Within r2SCAN+rVV10, a statistically disordered mixed crystal of InxRu1−xSb (x = 0.633) in F-43m, no. 216 (remark: The cell didn't keep the structure that is given, since its atoms moved up to 1.9 Å from their sites and it was strained by 8%, so its values are those of a distorted form) is found to have a mean In–Sb bond distance in the given structure of 2.97 angstrom and a mean Ru–Sb bond distance in the given structure of 2.64 angstrom.
W(i) in barium tungsten oxide-II was studied in HSE, where its trap level Et − Ev (6+/5+) equals 2.32 eV, its trap depth Ec − Et (6+/5+) equals 2.82 eV, its trap level Et − Ev (1+/0) equals 4.07 eV, its trap depth Ec − Et (1+/0) equals 1.07 eV, its trap level Et − Ev (0/1-) equals 4.58 eV and its trap depth Ec − Et (0/1-) equals 0.55 eV.
Va(Hg) in HgCdO2 in R-3m, no. 166 was studied in r2SCAN with HSE06 band edges (remark: further charges may be stable), where its number of unpaired electrons (q = +2) equals 2, its number of unpaired electrons (q = +1) equals 1 and its number of unpaired electrons (q = -2) equals 0.00.
Within HSE, Li(i) in TeSe2 in R-3m, no. 166 is found to have a trap level Et − Ev (1+/0) of 0.41 eV and a trap depth Ec − Et (1+/0) of 0.00 eV.
Within r2SCAN+U, a (11-20) slab of CrVMo2O6 in R3, no. 146 (O-terminated, with O and O beneath) is found to have a mean specific surface energy of 1.79 J/m^2, a filled surface-state level above Ev of 0.68 eV and an average tensile surface stress (τ11 + τ22)/2 of 1.1 N/m.
Within r²SCAN, a self-localized hole in dilithium peroxide (Li2O2) in P-62m, no. 189 is found to have a trapping energy of 0.84 eV, a trap level above the valence band edge of 2.63 eV, a lattice distortion energy of 1.79 eV and a hopping barrier of 0.42 eV.
Vanadium replacing Hf in Ba4Hf3O10 in I4/mmm, no. 139 (4e site (0, 0, 0.14)) was studied in r2SCAN with HSE06 band edges, where its number of unpaired electrons (q = +1) equals 0.00, its number of unpaired electrons (q = 0) equals 1, its number of unpaired electrons (q = -1) equals 2 and its number of unpaired electrons (q = -2) equals 3.
Within HSE, a (001) slab of GdO2 in C2/m, no. 12 (O-terminated, with Gd beneath, from the bulk band edges) is found to have an electron affinity (EA) of 1.01 eV.